Computed values

crystal & space group & method & mean distance from the V site to its 8 nearest neighbours [Å] \\
\hline
Mo2NbV & P2/m, #10 & PBEsol & 2.696 \\